Computed values

Hg2Mg3S4Se (space group I-4m2) was studied in PET-MAD-S 1.6 (machine-learned potential), where its bulk modulus K equals 54 GPa.

Within PBEsol, UCo6Ge6 (space group P6/mmm) is found to have a ΔHf of -0.3 eV atom⁻¹.

CsBrCl2 (space group P63/mmc) ((0001) biaxial strain, ε∥ = +3%, ε⊥ = 0) was studied in TASK, where its CBM effective mass equals 3.21 m_0.

Within r²SCAN, RhAlCu2 (space group Pmm2) (-3% biaxial strain in the (001) plane) is found to have a cell length a of 2.649 Å, a b-axis lattice constant of 7.969 Å, a unit-cell edge length c of 4.720 Å, a mass per unit volume of 8.566 g cm⁻³, a nearest-neighbor distance averaged over all atoms of 2.476 Å and a shortest bond length from Rh to its first coordination sphere of 2.503 Å.

Li2MnSnSe4 (space group I-4) ((110) in-plane biaxial strain of +3%) was studied in r²SCAN, where its largest local magnetic moment (spin contribution) equals 4.386 μ_B, its strain energy equals 8.405 meV atom⁻¹ and its direction-averaged in-plane stress σip (positive for tension) equals 1.804 GPa.

Ba2Al2O5 (space group P4/mmm) was studied in WC, where its mean atomic volume equals 13 A^3/atom.

Within r²SCAN, PuSe (space group Pm-3m) (remark: doubtful; without LO-TO splitting) is found to have a top zone-centre optical mode of 115 cm⁻¹.

Within HSE06, Fr8ZrSnTe8 (space group Amm2) is found to have a ΔHf of -1.0 eV atom⁻¹.

Lu2Zn3Si (space group Fmmm) was studied in optB88-vdW (remark: doubtful: it includes the strain energy of another functional's geometry), where its ΔHf equals -0.4 eV atom⁻¹.

Sc4Mn2Fe2Si3Ge (space group Pm) ((010) in-plane biaxial strain of +1.5%) was studied in HSE12, where its computed band gap equals 0.0 eV.

CrMn2I6 (space group C2/m) (-0.5% biaxial strain in the (001) plane) was studied in r2SCAN+rVV10, where its total magnetic moment per atom equals 1.6 μB/atom.

Within RS-DDH, CO2 (space group R-3c) (at p = 0.5 GPa) is found to have a computed band gap of 11.6 eV.

Within LDA, HfZrS3Se (space group Pm) (remark: doubtful) is found to have a CBM effective mass of 0.58 m_0.

PbCd2Se3 (space group P21/m) was studied in PBEsol, where its average Cd-site bond length (6 nearest neighbors) equals 2.876 Å.

zircon-type ScVO4 (space group I41/amd) (-2.4% uniaxial strain along [001]) was studied in HSE06, where its E_onset (α = 10 μm⁻¹) equals 5.305 eV, its R(589 nm) equals 12.89 %, its n at 589 nm equals 2.120, its k at 589 nm equals 0.000, its n at 193 nm equals 2.586 and its k at 193 nm equals 1.014.

Within PET-OMat-S (machine-learned potential), KPH (space group P1) (+3% uniaxial strain along [100]) is found to have a mean atomic volume of 27 A^3/atom.

Co3Zn2 (space group P4/mmm) was studied in r²SCAN, where its mass per unit volume equals 8.633 g cm⁻³, its nearest-neighbor distance averaged over all atoms equals 2.526 Å, its cell length a equals 2.597 Å, its unit-cell edge length c equals 17.54 Å and its average Zn-site bond length (8 nearest neighbors) equals 2.562 Å.

Within PBEsol, AgNi2AsO6 (space group R3) (spins ferromagnetic) is found to have a ΔHf of -0.8 eV atom⁻¹.

BaSrZn6In (space group P-3m1) (P-3m1 ordering, 0% unlike pairs) was studied in r2SCAN+SOC, where its DOS near EF (about ±0.4 eV) equals 0.446 states/eV per atom.

Ba3ZnO4 (space group Amm2) was studied in MS1 (remark: doubtful), where its harmonic mean of the directional hole effective masses equals 2.253 m_0.

AuPd2CoSn2 (space group P3m1) was studied in PBEsol, where its lowest zone-centre optic mode frequency (negative when imaginary) equals 68.51 cm⁻¹.

Within r²SCAN, Ag4Au5Cu (space group P2/m) is found to have a cell length a of 7.090 Å, a b-axis lattice constant of 2.903 Å, a unit-cell edge length c of 8.398 Å, a mass per unit volume of 14.58 g cm⁻³, a nearest-neighbor distance averaged over all atoms of 2.778 Å and an interaxial angle β in the conventional cell of 102.8 degrees.

Within TM, SrCa5Pt3Li3 (space group Cm) (at 1 GPa) (remark: doubtful: the average over energy may be far from the value at the Fermi level itself, and can even change the other way) is found to have a DOS near EF (about ±0.4 eV) of 0.548 states/eV per atom.

Within PBEsol, Sr4In3AuN4 (space group I4mm) (+0.75% biaxial strain in the (001) plane) is found to have a DOS near EF (about ±0.4 eV) of 0.388 states/eV per atom, a strain energy of 0.815 meV atom⁻¹ and a direction-averaged in-plane stress σip (positive for tension) of 0.965 GPa.